Calculated properties

Calculations on monoclinic La4RuS2Se [P2/m] with r²SCAN+rVV10 yield an energy of formation of -1.79 eV/atom.